Calculated properties

DD-PBE0 on HSE06 geometries predicts that the Ru interstitial (Ru_i) in wurtzite gallium nitride (charge +1, spin 1/2, about Cs symmetry, nucleus: Ga with 4 N at 1.83 to 2.08 Å and 1 Ru at 2.28 Å, 2.28 Å from the atom with the most spin) (remark: this charge is never the stable one; the isotropic part lacks core polarization) has an isotropic ⁶⁹Ga hyperfine coupling a of -39.7 MHz and an axial ⁶⁹Ga hyperfine coupling b (A∥ = a + 2b) of 0.97 MHz. HSE06 gives F-doped amorphous Ga-Zn-O (one F_O, Ga:Zn = 5:1) (O site, d(Ga–O) = 1.84, 1.88, 1.90 Å in the defect-free cell) (remark: a learned potential made the glass; not checked against measurements; one site in one model; includes a lasting rearrangement of the glass) a transition level below conduction band (+1/-1) of -0.03 eV. r2SCAN predicts that a Ga atom (bonded to 4 O; 1.79 Å from the defect) at an O vacancy (charge +2; the missing O was bonded to 1 In and 3 Ga; nearest metals Ga at 1.8 Å, Ga at 2.3 Å, In at 2.8 Å, Ga at 3.2 Å and Ga at 3.5 Å) in amorphous indium gallium oxide with an atomic In:Ga ratio of 1:2 (remark: such values missed their lab check; a learned potential made the glass) has a quadrupole coupling C_Q of ⁷¹Ga of 17.0 MHz and a field-gradient asymmetry η of 0.62. harmonic transition-state theory on r²SCAN+rVV10//rev-vdW-DF2 gives O2* → 2 O* on P-precovered Rh(111) (6.0 P/nm²) (A = 1.01 nm²) (remark: the same calculation in rev-vdW-DF2 missed its lab check on clean surfaces' barriers; no saddle, as the path falls straight to the products; the slab's lower magnetic state isn't used; may be too fast, as any rise to the separated fragments isn't counted; a reactant or product has no intact minimum) a log10 of the backward rate constant in s⁻¹ (300 °C, per site at unit coverages) of -20.6. rev-vdW-DF2 gives the band of the N-H stretch of hydrogen-bonded NH bonded to two Si (the higher in wavenumber of 2 such; one mode per cell) at the reacting site after the step N-H* + SiCl4 → N-SiCl3* + HCl on β-Si3N4(0001) surface terminated with 6.0 NH2 and 6.0 NH per nm² (simulation cell of 1.5 nm²) (remark: the product may have lower forms) a mean length of the stretching bonds of 1.039 Å. harmonic transition-state theory on optB88-vdW//rev-vdW-DF2 gives the reaction Ti(N(CH3)2)4* → Ti(N(CH3)2)3* + N(CH3)2* on Si-terminated C54-TiSi2(111) precovered with 8.8 Si per nm² (1.82 nm² cell) (remark: the same calculation in rev-vdW-DF2 missed its lab check on clean surfaces' barriers; the surface itself rearranges; the barrier may be far too high, as the path may not begin at the reactant's lowest pose; the search may have missed a lower arrangement of the layer) a log10 of the backward rate constant in s⁻¹ (300 °C, per site at unit coverages) of 5.3. RPBE//rev-vdW-DF2 gives the reaction Ni(CH2CHCH2)(Cp)* + H* → Ni(Cp)* + CH3CHCH2* on Ni/Si-terminated NiSi(010) (axes b < a < c) (remark: this method puts whole depositions too far uphill) a reaction energy (each species adsorbed separately) of -2.13 eV. rev-vdW-DF2 gives SiH2Cl adsorbed on Si-terminated NbSi2(10-12) precovered with 7.8 CH3 per nm² (1.53 nm² cell) (remark: the surface itself rearranges; the layer rearranges into a higher form than its reference, and a lower one may exist; may include a further rebuilding of the surface) a net Bader charge on the adsorbate of -0.61 e, a work function change on adsorption of 0.22 eV and a highest harmonic wavenumber of the adsorbate of 2097 cm-1. r²SCAN on HSE06 geometries predicts that La on Hf's site next to La on Zr's site in HfZrO4 (Pc) (polar orthorhombic phase, Hf and Zr in alternate (001) planes, charge -1, spin 1/2, about C1 symmetry, nucleus: O with 1 Hf at 1.99 Å, 1 Zr at 2.15 Å, 1 O at 2.26 Å and 1 La at 2.57 Å, 2.26 Å from the atom with the most spin) (remark: this charge is never the stable one; the defect's images may have set the spin's place; in a test radical the isotropic part was over 25% off the all-electron value) has an isotropic ¹⁷O hyperfine coupling a of -63.7 MHz and an axial ¹⁷O hyperfine coupling b (A∥ = a + 2b) of -62.8 MHz. BEEF-vdW on rev-vdW-DF2 geometries gives an ordered monolayer of the phosphonic acid C10H6F17O3P (R-PO(OH)2 → RPO3H* + ½ H2, R = 1H,1H,2H,2H-perfluorodecyl) on bare Pd(111) (2.54 molecules per nm², 1 per cell) (remark: this kind of calculation missed its lab check; r2SCAN+rVV10's magnetism here may be an artefact; such changes were mostly too negative; without spin, though the layer may be magnetic) a change in work function on coating of 0.63 eV. HSE06-D3//r²SCAN+rVV10 predicts that SiHMe3 adsorbed on amorphous HfO2 with 6.7 F per nm² (molecularly adsorbed at 0.84 per nm²) (remark: not checked against measurements; one small patch, and a learned potential made the glass; the surface is metastable, as it has a lower form) has an adsorption energy (negative if bound) of -1.04 eV. HSE06 on r²SCAN geometries predicts that an O atom (bonded to 1 Ga and 3 Zn; 2.56 Å from the defect) at an O vacancy holding two H (charge +2; as one H on metal and a hydroxyl; the missing O was bonded to 1 Ga and 3 Zn; nearest metals Ga at 1.7 Å, Zn at 2.1 Å, Zn at 2.1 Å, Zn at 2.3 Å and Zn at 3.4 Å) in amorphous gallium zinc oxide with an atomic Ga:Zn ratio of 1:5 (remark: such values missed their lab check; a learned potential made the glass) has a quadrupole coupling C_Q of ¹⁷O of -2.88 MHz.